First-principles data

According to r²SCAN on r²SCAN+rVV10 geometries, a surface Ti atom (bonded to 5 O, and to O of the adsorbate; 0.7 Å below the adsorbate-free surface's top heavy atom) beside intact adsorbed hexafluoroacetylacetone (enol) on bare anatase TiO2(101) (coverage 0.86 per nm²) (remark: at best metastable, as a reacted form is lower; less sure, as electrons probably drifted into a level that the hole pulls down) has a Bader charge of Ti (with the core hole, counting its charge) of 2.09 e.